DFT results

With r2SCAN, we obtain for a Zn atom (bonded to 4 O; 3.56 Å from the defect) at interstitial H (charge -1; as H on metal; nearest metals Zn at 1.7 Å, Zn at 1.8 Å, Zn at 2.8 Å, Zn at 3.3 Å and Zn at 3.4 Å) in amorphous oxide of Ga and Zn in the atomic ratio 1:5 (remark: such values missed their lab check; a learned potential made the glass; usually not the lowest form at this charge) an electric quadrupole interaction constant C_Q(⁶⁷Zn) of 25.9 MHz and an EFG tensor asymmetry of 0.35.

Calculations on one Kr atom in GeS2 glass (saddle point at a single cell's diffusion bottleneck, whose center is 2.32 Å from the closest atom of the guest-free glass, closest contact d(Kr–S) = 3.10 Å) with r2SCAN+rVV10 (remark: a learned potential made the glass) yield a highest harmonic frequency of the guest (host atoms fixed) of 100 1/cm and a 2nd highest guest harmonic frequency in the frozen-host approximation of 90 1/cm.

Calculations on the oxidative reaction between the HO2⁻ ion and the Ge–H bond of Ge(GeH3)(SiH3)2–H (model cluster for SiGe) in aqueous medium (oxidation in a single elementary step, 1 molar etchant, 3 more waters included explicitly) with ωB97M-V/SMD//B3LYP-D4 (remark: this method missed its lab check; probably too high, as this functional overestimates saddles with a long O-O bond) yield a transition-state free energy relative to infinitely separated reactants at 25 °C (Ge–O and H–O bonds form as Ge–H and O–O bonds break) of 130.2 kJ/mol.

With r2SCAN+rVV10, we obtain for the etch step HF(g) → F (on 1 Ge) + H (on 1 O) (HF splitting its H-F bond, starting over Ge and O) on GeO2(110) (rutile, P4_2/mnm, clean surface) (computational cell spanning 1.07 nm² in the surface plane) (remark: not checked against measurements; sensitive to the slab's thickness) a reaction energy ΔEr (product relative to isolated reactants) of -1.96 eV.

Calculations on an O atom (bonded to 4 In; 2.91 Å from the defect) at interstitial H (charge -1; as a hydroxyl; nearest metals In at 2.6 Å, In at 2.7 Å, In at 2.7 Å, In at 2.8 Å and In at 2.9 Å) in amorphous In2O3 with r2SCAN (remark: such values missed their lab check; a learned potential made the glass; it may ionize in a larger cell; metals trap two of the electrons, and in HSE06 such forms are almost never as stable as charge +1; includes a lasting rearrangement of the glass) yield a ¹⁷O C_Q of -2.76 MHz and an EFG tensor asymmetry of 0.89.

With RPBE at r2SCAN's lattice, we obtain for substitutional Al on the Sc site paired with substitutional Zr on the Sc site in cubic scandium oxide (space group No. 206) (charge 0, C1 symmetry, atom: the defect's Al, with 6 O as neighbours) an Einstein frequency along the stiffest axis (all other atoms fixed) of 416 1/cm.

Calculations on substitutional Ca on the Ti site in tetragonal perovskite barium titanate with HSE06 (remark: the perfect host is probably unstable at 0 K; a further charge may be stable) yield a maximum stable charge state of 0.00 e and a lowest stable net charge of -2 e.

With rev-vdW-DF2, we obtain for an ordered monolayer of the phosphonic acid C12H24F3O3P (R-PO(OH)2 → RPO3H* + ½ H2, R = 12,12,12-trifluorododecyl) on bare (110)-oriented NiAl surface (coverage 2.89 molecules nm⁻², 1 per surface cell) (remark: this kind of calculation missed its lab check; such changes were mostly too negative) a ΔΦ of -1.14 eV.

With HSE06, we obtain for substitutional Sn on the Hf site paired with the H interstitial in monoclinic hafnium oxide (space group No. 14) (N↑ − N↓ equivalent to 1 μB at q = 0 and 0 μB at q = -1, higher-lying local minimum at q = -1) (remark: one charge is never the lowest (negative U)) an acceptor level (0/-1) above Ev of 4.04 eV and an acceptor level (0/-1) below Ec of 1.68 eV.

With PBEsol, we obtain for KNbO3 (perovskite) (epitaxial (110) film, in-plane biaxial strain of -2%, orthorhombic Amm2, pseudocubic a ≤ b) (remark: not checked against measurements) a mean Nb polar displacement along the a axis of 0.125 Å, a b component of the average Nb polar displacement of 0.125 Å and an average c-axis polar displacement of niobium atoms of 0.000 Å.

With r2SCAN, we obtain for ruthenium aluminide(311) surface (space group No. 221) (slab thickness 16.2 Å, surface cell 1×1, ions relaxed, plane spacing d = 0.45 Å at the cut, as-cut terminations Ru and Al, Ru side, Ru atom nearest the vacuum) (remark: r2SCAN probably overstates the clean faces' magnetism) a z − z_bulk (z along the outward surface normal) of -0.26 Å, an in-plane displacement from the bulk position of 0.63 Å, a QTAIM atomic charge of -0.71 e, a shortest ruthenium-aluminum distance of 2.335 Å and an on-site magnetic moment m of 0.02 μB.

Calculations on Si,C-codoped wurtzite Al0.75Sc0.25N with 8.33% of the cation sites occupied by Si and 8.33% of the anion sites by C (σ = 0, Al32Sc12Si4C4N44 SQS (one configuration), lowest path found for P reversal of 48 f.u., no constraint on the path) with r2SCAN+rVV10 (remark: not checked against measurements) yield a transition-state energy for polarization switching, relative to the initial polar state of 85.4 meV per formula unit.

With HSE06 on r2SCAN geometries, we obtain for GaAs (F-43m) with F on 6.25% of the As sites (1.4×10²¹ cm⁻³) (periodic neutral dopants on C2v sites, pristine r2SCAN cell, no SOC) (remark: not checked against measurements) a calculated band gap Eg of the undoped host of 1.300 eV.

Calculations on a Zn atom (neighbours O at 1.85, 1.90 and 1.95 Å; nearest metal Zn at 2.87 Å; 2.6 Å from the defect) at an O vacancy (charge +2; the missing O was bonded to 2 Ga and 2 Zn; nearest metals Zn at 2.1 Å, Ga at 2.2 Å, Ga at 2.5 Å, Zn at 2.6 Å and Zn at 3.1 Å) in amorphous oxide of Ga and Zn in the atomic ratio 1:2 with r2SCAN ΔSCF (remark: not checked against measurements; a learned potential made the glass; includes a lasting rearrangement of the glass; without the cell's charged background, about 0.2 eV higher per unit of positive charge) yield a Zn 2p binding energy relative to the average for zinc in the defect-free film of 0.68 eV.

With HSE06 on r2SCAN+rVV10 geometries, we obtain for antipolar orthorhombic Pbca HfO2 with cation fractions of 3.12% calcium and 3.12% molybdenum (zero pressure, one Hf30CaMoO64 SQS) (remark: not checked against measurements) a ΔE_HOMO relative to the polar Pca2_1 phase, aligned at the anions of -0.12 eV and a conduction band minimum relative to that of the polar Pca21 phase (aligned at the anions) of -0.03 eV.

With r2SCAN, we obtain for Ga diffusing by the vacancy mechanism in TiTaN2 (space group No. 141) (alloy with ordered site occupancy, diffusing atom at a N lattice site, forming a pair with a missing N atom) (remark: this method missed its lab check) an activation energy of diffusion at a fixed vacancy concentration of 2.39 eV.

Calculations on Pb on Hf's site in 1T-HfS2 (space group P-3m1) with DD-RSH-CAM (remark: a lower state may be missing) yield a maximum stable charge state of 0.00 e.

Calculations on a Zn atom (neighbours O at 1.90, 1.92 and 1.94 Å; nearest metal Zn at 2.77 Å; 2.52 Å from the defect) at an O vacancy (charge +2; the missing O was bonded to 2 In and 1 Zn; nearest metals In at 2.2 Å, In at 2.3 Å, Zn at 2.5 Å, Zn at 2.9 Å and Ga at 3.5 Å) in amorphous InGaZnO_x (In/Ga/Zn molar ratio 2/1/2) with LAK ΔSCF on r2SCAN geometries (remark: not checked against measurements; a learned potential made the glass; without the cell's charged background, about 0.2 eV higher per unit of positive charge) yield a Zn 2p binding energy relative to the average for zinc in the defect-free film of 1.19 eV.

With r2SCAN, we obtain for an unsupported (112) film with a thickness of 1.81 nm, made of niobium arsenide (space group No. 109) (asymmetric slab of 16 atomic layers, Nb-terminated top surface) (remark: magnetic here, unlike the bulk, perhaps spuriously; functionals differ widely on its moments; another spin state competes; the density wasn't fully converged) a largest atomic moment, m_max of 0.92 μB, a min. on-site moment μ_min (negative if antiparallel to μ_max) of -0.03 μB and a net magnetic moment per 32-atom cell (sum of atomic moments) of 1.96 μB.

With HSE06 on r2SCAN geometries, we obtain for an O atom (neighbours Ga at 1.81 Å (which has 4 O), Zn at 1.90 Å (4 O), Zn at 1.97 Å (4 O); 2.46 Å from the defect) at an O vacancy (charge 0; the missing O was bonded to 2 Ga and 2 Zn; nearest metals Ga at 1.5 Å, Zn at 1.6 Å, Zn at 2.3 Å, Ga at 2.7 Å and Ga at 3.5 Å) in amorphous InGaZnO_x (In/Ga/Zn molar ratio 1/3/6) (remark: such values missed their lab check; a learned potential made the glass) a ¹⁷O C_Q of 5.03 MHz and an EFG tensor asymmetry of 0.73.

Calculations on magnesium fluoride (space group No. 136) (rutile-type structure, uniaxial tension along [100], other stresses relaxed) with PBEsol yield a true stress at 15% elongation of 11.5 GPa, a true stress at 17.5% elongation of 12.8 GPa, a true stress at 20% elongation of 13.9 GPa, a true stress at 22.5% elongation of 14.7 GPa, a true stress at 25% elongation of 15.1 GPa and a true stress at 27.5% elongation of 15.0 GPa.

Calculations on the aqueous cleavage of the Ge-Si bond of Ge(SiH3)(OH)2-SiH3 (a cluster model of SiGe) by HF (4 further explicit waters, etchant at 1 mol/L, direct path with no adduct) with r2SCAN-D4/SMD//B3LYP-D4 (remark: this method missed its lab check; ωB97M-V's barriers for Ge and SiGe are far above those from measured etch rates) yield an activation free energy at 25 °C (largest rise from the reactants or any earlier minimum) of 139.5 kJ/mol and a per-bond log10 TST rate (rate in s⁻¹) for 1 M etchant at T = 25 °C of -11.6.

Calculations on an ordered monolayer of the phosphonic acid C11H25O4P (R-PO(OH)2 → RPO3H* + ½ H2, R = 11-hydroxyundecyl) on pristine Ir(111) (coverage 4.49 molecules nm⁻², 2 per surface cell) with r2SCAN+rVV10 on rev-vdW-DF2 geometries (remark: not checked against measurements; a thicker slab probably binds a little more strongly) yield a reaction energy per molecule relative to the uncoated surface and gas-phase molecules (negative = favorable) of -2.42 eV.

Calculations on B on Al's site next to O on N's site in wurtzite AlN (space group P63mc) (charge 0, spin 1/2, about Cs symmetry, nucleus: Al with 4 N at 1.87 to 1.90 Å, 4.82 Å from the atom with the most spin, mean of 2 alike) with PBEsol on HSE06 geometries (remark: the isotropic part lacks core polarization) yield an isotropic ²⁷Al HFCC of 19.7 MHz and a b(²⁷Al) = (A∥ − A_iso)/2 of 0.74 MHz.

With RPBE, we obtain for titanium at the coincidence-lattice interface between Rh(111) and the N-terminated (000-1) face of wurtzite-structure AlN (1 solute per 0.75 nm², 4:3 surface unit cell match, twist angle 30°, AlN strain -0.1% and -0.1%) (remark: the same calculation in r2SCAN missed its lab check; an idealized interface, with no sites tried inside the AlN; includes a transfer of charge that parted faces wouldn't have) a ΔW_sep per solute atom (Rice-Wang), solute on the AlN fracture surface, negative for embrittlement of -2.18 eV.

With DD-PBE0 on HSE06 geometries, we obtain for substitutional Co on the B site in boron nitride (space group No. 216) (charge 0, spin 1, about Cs symmetry, nucleus: B with 4 N at 1.55 to 1.58 Å, 2.59 Å from the atom with the most spin, mean of 2 alike) an isotropic hyperfine parameter a for ¹¹B of 1.89 MHz, a ¹¹B anisotropic hyperfine constant b (A∥ = a + 2b) of 1.25 MHz, a CQ(¹¹B) of -0.20 MHz and a Voronoi spin population of the atom of 0.004 electrons.

Calculations on an O atom (bonded to 2 In and 2 Zn; 1.56 Å from the defect) at an O vacancy (charge +2; the missing O was bonded to 2 In and 2 Zn; nearest metals Zn at 2.1 Å, Zn at 2.3 Å, In at 2.4 Å, In at 2.4 Å and Zn at 2.8 Å) in amorphous oxide of In and Zn in the atomic ratio 1:2 with r2SCAN (remark: not checked against measurements; a learned potential made the glass; includes a lasting rearrangement of the glass; without the cell's charged background, about 0.2 eV higher per unit of positive charge; with the core hole its sign may differ) yield an initial-state ΔBE(O 1s) vs. the O mean in the defect-free film of 0.11 eV and an initial-state O 1s core-level binding energy shift relative to the same atom in the defect-free structure of 0.25 eV.

With r2SCAN with a full core hole, we obtain for an O atom (neighbours Ga at 1.93 Å (which has 6 O), Ga at 2.02 Å (5 O), In at 2.22 Å (6 O), In at 2.23 Å (6 O); 3.0 Å from the defect) at an O vacancy (charge +2; the missing O was bonded to 2 In and 1 Ga; nearest metals Ga at 2.0 Å, In at 2.2 Å, In at 2.6 Å, In at 3.0 Å and Ga at 3.4 Å) in amorphous oxide of In and Ga in the atomic ratio 2:1 (broadening = 1 eV, energy calibrated to expt. ZnO peak) (remark: such values missed their lab check; a learned potential made the glass) an O K-edge absorption threshold (taken at a cross-section of 0.25 Mb) of 531.95 eV, an O K-edge XAS centroid (528–548 eV) of 538.74 eV, a location of the 1st of 3 maxima in the O K-edge absorption cross-section of 533.1 eV, an O K-edge absorption peak energy (2nd of 3 peaks) of 534.4 eV and a position of the 3rd of 3 oxygen K-edge X-ray absorption peaks of 539.6 eV.

Calculations on an O atom (bonded to 3 Ga; 2.76 Å from the defect) at an O vacancy (charge 0; the missing O was bonded to 2 In and 1 Ga; nearest metals Ga at 1.5 Å, In at 1.8 Å, In at 2.3 Å, Ga at 3.4 Å and Ga at 3.4 Å) in amorphous In-Ga oxide (In:Ga = 1:2) with r2SCAN (remark: such values missed their lab check; a learned potential made the glass) yield a ¹⁷O C_Q of 6.29 MHz and an EFG tensor asymmetry of 0.15.

With r2SCAN, we obtain for C on O's site next to N on O's site in β-Ga2O3 (space group C2/m) (charge +1, at a 3-fold site of O, C1 symmetry, local vibrational mode: the highest of 2, mainly a stretch of N-C) (remark: its lab check passed, but had no case like this) a harmonic vibrational wavenumber of 1467 1/cm, a harmonic LVM frequency (defect nitrogen as ¹⁵N instead of ¹⁴N) of 1445 1/cm and a harmonic vibrational wavenumber after ¹²C → ¹³C isotopic substitution of the defect's C of 1436 1/cm.

With B3LYP-D4/C-PCM with no outer waters, we obtain for the [TiO(C2H4NO2)2(OH)2]²⁻ anion in water (distorted octahedral, singlet, ligand bound by 2 amine N and 1 carboxyl O; ligand, in any protonation state: glycinate) a bond distance between the titanium centre and the carboxyl O donor atom of 2.152 Å, a minimum Ti–N_amine distance of 2.285 Å, a d_max(Ti–N_amine) of 2.659 Å, a d(Ti–O_oxo) of 1.675 Å, a shortest titanium–hydroxide bond length of 1.923 Å and a maximum Ti–O bond length to a hydroxide ligand of 1.928 Å.

With r2SCAN, we obtain for Zn0.67Mg0.33O (wurtzite), Zr content 4.17% of cation sites, compensating cation vacancies 4.17% of cation sites (zero stress, single Zn28Mg16Zr2O48 SQS, homogeneous polarization switching via the nonpolar h-BN-like phase) (remark: the same calculation in r2SCAN+rVV10 missed its lab check; real films switch at far lower fields) an intrinsic Ec from the steepest slope of the path (forward) of 6.3 MV/cm and an intrinsic coercive field from the maximum slope of the switching path, backward of 7.0 MV/cm.